Computed values

1. O vacancy with Mg in place of Hf beside it near the interface of amorphous HfO2 on amorphous In2O3, 0.6 Å deep in a-In₂O₃, measured from interface 1: HISS (remark: one site in one model; one charge is only metastable; the glass itself may hold the carrier; a nearby site is lower; a lower state of another sort isn't counted; the same calculation in HSE06 missed its lab check) E_t − E_v (0/-2), a-In₂O₃ 3.42 eV